oxygen-deficient ferroelectric o-phase Hf₀.₅Zr₀.₅O₂ (Pca2_1), uncompensated, O-site vacancy fraction 1.56%, Hf₁₆Zr₁₆O₆₃ SQS (one configuration), (001) film strained biaxially by 0%, collective polarization reversal, o-t-o path by r2SCAN+rVV10 → V_TS per cation 33.55 Å3, theoretical band gap (at the transition state) 1.7 eV
zinc-blende GeSi, zinc atom occupying a silicon lattice site, an ordered alloy, charge 0, spin 1, about C3v symmetry, nucleus: Si with 4 Ge at 2.40 Å, 6.04 Å from the atom with the most spin, mean of 6 alike by DD-PBE0 on HSE06 geometries (remark: probably depends on the cell's size; the isotropic part lacks core polarization) → Fermi-contact hyperfine coupling a for silicon-29 -0.97 MHz, ²⁹Si anisotropic HFCC A_aniso (A∥ = A_iso + 2A_aniso) -1.04 MHz
freestanding (001)-oriented monoclinic HfO₂ (P21/c) thin film with a thickness of 6 cation layers, 2×1 cell, bare, 2 Sc and 1 V_O per 53 Å² cell with Sc substituted for Hf, dopants in the outermost cation layer by r2SCAN+rVV10 (remark: not checked against measurements) → energy of solution of Sc from cubic bixbyite Sc₂O₃, releasing monoclinic HfO₂ -0.166 eV per Sc, ΔE_vac(doped) − ΔE_vac(undoped) with ΔE_vac taken as dopant-side face minus far face -0.26 eV
m-HfO₂, calcium atom occupying a hafnium lattice site paired with a tungsten atom occupying a hafnium lattice site, most stable geometry for each charge state by HSE06 hybrid DFT (remark: the supercell may bias an open shell's anisotropy; not checked against measurements) → lowest principal value of the force dipole tensor at defect charge q = -2, Fermi level at the top of the valence band (positive when it dilates the crystal) 2.7 eV, intermediate principal value of the elastic dipole tensor (positive = expansive) for charge state -2, Fermi level at the VBM 5.2 eV, most positive principal value of the elastic dipole tensor for charge state -2, Fermi level pinned at the VBM (positive for an expansive defect) 14.4 eV
amorphous oxide with a metal composition of In:Ga:Zn = 4:1:1, O atom (of a hydroxyl; neighbours In at 2.09 Å (which has 6 O), In at 2.19 Å (5 O); H at 0.976 Å; 0.98 Å from the defect) at interstitial H (charge +1; as a hydroxyl; nearest metals Zn at 2.5 Å, In at 2.6 Å, In at 2.6 Å, In at 3.3 Å and Zn at 3.4 Å), 1 eV broadening, energies calibrated against the measured ZnO peak by LAK with a full core hole on r2SCAN geometries (remark: not checked against measurements; a learned potential made the glass) → maximum cross-section σ_max of the 1st of 2 O K-edge absorption peaks 1.15 Mb, peak absorption cross section at the oxygen K edge (2nd peak out of 2) 1.01 Mb
amorphous oxide with a metal composition of In:Ga:Zn = 3:2:1, Ga atom (bonded to 5 O; 2.57 Å from the defect) at an O vacancy (charge 0; the missing O was bonded to 1 In, 1 Ga and 2 Zn; nearest metals In at 1.7 Å, Zn at 1.9 Å, Zn at 2.2 Å, Ga at 2.6 Å and In at 3.6 Å) by HSE06 on r2SCAN geometries (remark: such values missed their lab check; a learned potential made the glass; includes a lasting rearrangement of the glass) → ⁷¹Ga C_Q -16.5 MHz
Ca adatom on a free-standing 1H-WSe₂ monolayer containing a single top-layer Se vacancy by HSE06+rVV10 on r2SCAN+rVV10 geometries (remark: not checked against measurements) → permeation barrier through the sheet from the upper side, relative to the adsorption site where the atom lands 6.12 eV, E_a for penetration of the sheet from below, from the landing site 4.24 eV
amorphous HfF₄ (a-HfF₄), ligand transfer F* + Zn(CH3)2 → CH3* + ZnF(CH3), which hands CH3 to a top Hf atom (originally bonded to 6 F), 1.39 nm² supercell by RPBE//r2SCAN+rVV10 (remark: not checked against measurements; one site of one small amorphous model) → adsorption energy of the unreacted molecule (negative = exothermic) 0.52 eV, ΔE_rxn (separated reactants → separated products) 1.08 eV, reaction energy with products still adsorbed, relative to the separated reactants 0.50 eV, E_des(product) 0.58 eV
amorphous oxide with a metal composition of In:Ga:Zn = 1:3:2, Zn atom (bonded to 4 O; 3.45 Å from the defect) at an O vacancy (charge 0; the missing O was bonded to 2 In and 1 Ga; nearest metals In at 1.3 Å, In at 1.8 Å, Ga at 2.9 Å, Zn at 3.3 Å and Zn at 3.5 Å) by LAK on r2SCAN geometries (remark: such values missed their lab check; a learned potential made the glass) → QCC C_Q for Zn-67 23.6 MHz
initially bare monoclinic WO3(001), after replacing 0.9 O per nm² by 2 F each, 1.08 nm² cell by HSE06//r2SCAN+rVV10 → HOMO level of the slab's upper half relative to vacuum -9.29 eV, CBM of the slab's upper half vs. vacuum -6.83 eV
IrO(CH₂CHCH₂)* dissociation into IrO* and CH₂CHCH₂* on Ir(100) by r2SCAN+rVV10//rev-vdW-DF2 (remark: this method puts whole depositions too far uphill) → reaction energy with each species adsorbed separately -1.03 eV
monoclinic O₂Zr (space group P2₁/c, #14), gallium atom occupying a zirconium lattice site paired with a scandium atom occupying a zirconium lattice site, charge -1, spin 1/2, about C1 symmetry, nucleus: O with 1 Ga at 1.92 Å and 2 Zr at 2.03 to 2.15 Å, 2.73 Å from the atom with the most spin by HSE06 hybrid DFT (remark: this charge is never the stable one) → ¹⁷O isotropic hyperfine coupling constant -3.60 MHz, A_dip(¹⁷O) (A∥ = A_iso + 2A_dip) -3.48 MHz, ¹⁷O nuclear quadrupole coupling e²Qq/h -2.31 MHz, η_Q 0.21, net spin within the atom's Voronoi cell 0.017 electrons, PAW-sphere s spin population of the atom 0.001 electrons
β-Ga₂O₃ (space group C2/m, #12), magnesium atom occupying a gallium lattice site paired with a magnesium atom occupying a gallium lattice site, charge +1, spin 3/2, on the Ga site with 6 O at a mean 2.00 Å and the Ga site with 6 O at a mean 2.00 Å, about C1 symmetry, nucleus: Ga with 4 O at 1.81 to 1.91 Å, 3.63 Å from the atom with the most spin by r2SCAN on HSE06 geometries (remark: the isotropic part lacks core polarization; in a test radical the isotropic part was over 25% off the all-electron value) → A_iso(⁶⁹Ga) -28.0 MHz, ⁶⁹Ga anisotropic hyperfine parameter b (A∥ = a + 2b) 0.68 MHz
H-terminated Si(110) (one H per surface Si) after addition of 2.4 HCl per nm², recoil ejection of H from the surface, topmost H, bonded to 1 surface Si atom, initial velocity along the outward normal, 1.25 nm² supercell, T = 0 K by r2SCAN meta-GGA (remark: Bader's method divides the host's own bonds unreliably) → average QTAIM charge of the Si atoms directly bonded to it before the impulse 1.80 e
O-deficient site (V_O) with added F close to the a-ZrO₂/a-Al₂O₃ interface, 1.8 Å deep in a-ZrO₂, measured from interface 1 by HSE06 hybrid DFT (remark: one site in one model; not checked against measurements) → energy required to remove the F atom to a free neutral atom at fixed defect charge +1 6.33 eV, F binding energy with E_F at the conduction band edge of a-ZrO₂ (free-atom reference, positive = bound) 5.82 eV
cubic BN, manganese atom occupying a boron lattice site, total magnetization (μB): 1 for q = +1, 2 for q = 0, metastable minimum for q = 0 by DD-r2SCAN (remark: a lower electronic state was found; such values missed their lab check) → photoluminescence linewidth at 0 K for recombination of a conduction-band electron with the defect in charge state +1 0.52 eV, FWHM at 0 K of the luminescence from hole capture by a centre of charge 0 0.55 eV
bare GaN(10-10), ordered monolayer of the carboxylic acid C9H18O2 (R-COOH → RCOO* + H*, R = octyl, H* on a surface anion), 4.06 molecules per nm², 2 per cell by BEEF-vdW on rev-vdW-DF2 geometries (remark: not checked against measurements) → monolayer formation energy per molecule from the uncoated substrate and the vapor (negative values favorable) -3.39 eV
AsGa, fluorine atom occupying an arsenic lattice site by DD-RSH-CAM → nearest-neighbour F–Ga distance, charge state -1 2.00 Å, displacement of F from the lattice site in charge state -1 1.30 Å
Ru (space group P6₃/mmc, #194), ordered alloy with Mo on 1 of 16 Ru sites, charge-neutral Ru₁₅Mo cell with P-6m2 symmetry, under [0001] uniaxial tensile stress, remaining stresses zero by RPBE → true tensile stress at 1% strain 5.11 GPa, true tensile stress at 2.5% strain 12.3 GPa, true tensile stress at 5% strain 22.8 GPa, true tensile stress at 7.5% strain 31.5 GPa, true tensile stress at 10% strain 38.3 GPa, true tensile stress at 10.6% strain 39.2 GPa
amorphous oxide with a metal composition of In:Ga:Zn = 10:1:1, 10 O atoms (those within 4 Å of the defect) at an O vacancy (charge +2; the missing O was bonded to 3 In; nearest metals In at 1.8 Å, In at 2.4 Å, In at 2.5 Å, In at 3.2 Å and In at 3.3 Å) by r2SCAN meta-GGA (remark: not checked against measurements; a learned potential made the glass; without the cell's charged background, about 0.2 eV higher per unit of positive charge) → initial-state ⟨E_B(defect) − E_B(no defect)⟩ for the O 1s level of the same atoms 0.12 eV
clean nickel (111) surface, ordered monolayer of the phosphonic acid C12H27O3P (R-PO(OH)2 → RPO3H* + ½ H2, R = dodecyl), areal density 4.81 nm⁻², 1-molecule supercell by BEEF-vdW on rev-vdW-DF2 geometries (remark: this kind of calculation missed its lab check; such changes were mostly too negative) → coating-induced work function change -1.11 eV
diffusion of the pair of substitutional Si and a vacancy on Ti sites along the Σ13 (510)[001] symmetric tilt grain boundary in rock-salt TiN by r2SCAN meta-GGA (remark: not checked against measurements; not relaxed in its magnetic state) → migration energy along [001] 2.00 eV, minimum migration barrier over directions, relative to the bulk value -1.70 eV, migration barrier in the easiest direction minus the bulk's, plus the segregation energy -3.07 eV
initial complex formed between WO(NH₂)₃F and NH₃ in the gas phase before protolytic cleavage to WO(NH₂)₄ and HF, multiplicity: singlet by PBE0-D3(BJ)//ωB97X-D3(BJ) (remark: not checked against measurements) → relative enthalpy ΔH at 298 K (isolated reactants taken as zero) -24.4 kJ/mol
monoclinic Hf₀.₅Zr₀.₅O₂ of space group P21/c doped with La (6.25% of cation sites) and Gd (6.25% of cation sites), compensated by vacancies on 3.12% of O sites, fully relaxed Hf₁₄Zr₁₄La₂Gd₂O₆₂ supercell, one special quasi-random structure by HSE06 hybrid DFT → tr(ε^S)/3 (static, relative) 19.5, smallest eigenvalue of the static ε_r tensor at zero strain change 16.9, intermediate principal static dielectric constant (strain-clamped) 20.2, highest principal static relative permittivity at constant strain 21.3
amorphous In-Ga mixed oxide with a molar In-to-Ga ratio of 1:1, O atom (bonded to 1 In and 2 Ga; 3.98 Å from the defect) at interstitial H (charge +1; as a hydroxyl; nearest metals In at 2.4 Å, Ga at 2.4 Å, Ga at 2.5 Å, In at 2.6 Å and In at 3.8 Å) by r2SCAN meta-GGA (remark: such values missed their lab check; a learned potential made the glass) → NQCC C_Q for ¹⁷O 5.20 MHz, asymmetry parameter η of the electric field gradient tensor 0.61
amorphous Ga-Zn mixed oxide with a molar Ga-to-Zn ratio of 1:2, O atom (bonded to 2 Ga and 1 Zn at 1.82 to 1.91 Å), non-defective cell, melt-quench realization 7 by LAK on r2SCAN geometries (remark: such values missed their lab check; a learned potential made the glass) → NQCC C_Q for ¹⁷O 4.82 MHz
V_As near the interface of coherently strained Al₀.₂₅Ga₀.₇₅As on GaAs(001), depth in Al₀.₂₅Ga₀.₇₅As = 2.1 Å relative to interface 1, first-shell neighbours 1×Al, 3×Ga by HISS (remark: one site in one model; not converged with the cell's size; the same calculation in HSE06 missed its lab check) → E_t − E_v (+1/-1), GaAs 0.91 eV, E_t − E_v (-1/-3), GaAs 1.36 eV
HfC (space group Fm-3m), Cr migration by the interstitial mechanism by r2SCAN meta-GGA (remark: not checked against measurements) → 3D migration barrier 1.50 eV, dissolution energy of Cr at the rate-limiting saddle point (reference: bulk chromium) 8.60 eV
H₂O* dissociation into OH* and H* on the Si-terminated (112) surface of tetragonal WSi₂ with 14.5 preadsorbed O atoms per nm², supercell area of 1.24 nm² by harmonic transition-state theory on optB88-vdW//rev-vdW-DF2 (remark: the same calculation in rev-vdW-DF2 missed its lab check on clean surfaces' barriers; the layer has a lower arrangement that the search missed; the surface itself rearranges; the layer rearranges into a higher form than its reference, and a lower one may exist; may include a further rebuilding of the surface; any barrier to entering the layer is left out; only an estimate, as no saddle converged) → decadic logarithm of the reactive sticking coefficient at 300 °C in the absence of blocking by the layer -5.1
wurtzite AlN co-doped with Zn (8.33% of cation sites) and Zr (8.33% of cation sites), (0001) film, equibiaxial strain -3%, one SQS realization (Al₄₀Zn₄Zr₄N₄₈), lowest unconstrained path found for polarization switching in 48 f.u. by r2SCAN meta-GGA (remark: not checked against measurements) → energy barrier for polarization reversal 91.7 meV per formula unit
O vacancy decorated with 2 H atoms near the amorphous Al₂O₃/amorphous SiO₂ interface, 1.7 Å deep in a-SiO₂, measured from interface 1 by r2SCAN meta-GGA (remark: one site in one model; the passivant doesn't stay bonded at the defect; includes a wider rearrangement of the stack; an unsure charge correction; not checked against measurements) → total energy gain from adding 2 free H atoms, with the Fermi level at the top of the valence band of amorphous Al₂O₃ 7.41 eV
the aqueous oxidation of the Si-H bond of Si(SiH3)F2-H (a cluster model of silicon) by peracetic acid with HF, 3 further explicit waters, etchant at 1 mol/L, its parts already together, multistep oxidation by ωB97M-V/C-PCM//B3LYP-D4 (remark: this method missed its lab check) → ΔG of the reactant complex vs. separated reactants (25 °C) 18.8 kJ/mol, ΔG_IM relative to the sum of the isolated reactants (adduct intermediate, T = 25 °C) 47.6 kJ/mol, Gibbs free energy of TS2 (H–O formation, Si–H and O–O cleavage, H transfer) relative to the separated reactants at 25 °C 88.1 kJ/mol, ΔG(separated reactants → product complex) at 25 °C -439.0 kJ/mol